Simulation summary

1. KFe2Co2As4 in #10: r²SCAN E_f -0.18 eV atom⁻¹
2. Si5P4H10 in #1: r²SCAN E_f -0.05 eV atom⁻¹
3. CsSbAsF7 in #4: r2SCAN+D3 E_f -2.55 eV atom⁻¹
4. LiMg7Si3P in #160: r²SCAN E_f -0.34 eV atom⁻¹
5. Na3GdMn2O6 in #2: GGA-PBEsol E_f -2.03 eV atom⁻¹
6. C2H4B6O7 in #5: GGA-PBE E_f -1.41 eV atom⁻¹
7. CsCuPd2S4 in #65: r²SCAN E_f -0.60 eV atom⁻¹
8. Yb3As2 in #148: r²SCAN E_f -1.36 eV atom⁻¹